Simulation summary

Task: estimate the HSE06+rVV10 on r²SCAN+rVV10 geometries result for one Y atom on free-standing graphene with a four-atom vacancy (one C plus its three nearest neighbours removed) whose 6 rim atoms each carry one H (remark: the same calculation in r2SCAN+rVV10 missed its lab check).
Answer: binding energy at the most stable site, relative to the free atom (positive = bound) 3.57 eV, ΔE_TS for atom permeation, referenced to the gas-phase atom -3.16 eV, relative energy of the deepest site (zero: adatom on pristine sheet) -1.88 eV and energy relative to an adatom on the pristine sheet at the transition state for passing through -1.47 eV